compound	space group	case	functional	result
CeLaCd3Pb3	P-4m2	+2.4% biaxial strain in the (100) plane, other dimensions held	r2SCAN	density of states within about 0.2 eV of the Fermi level 1.146 states/eV per atom; energy relative to the unstrained cell 10.87 meV/atom; mean in-plane stress, positive in tension 2.635 GPa
Hg3Cu7	C2/m	-	LDA	density of states within about 0.2 eV of the Fermi level 0.280 states/eV per atom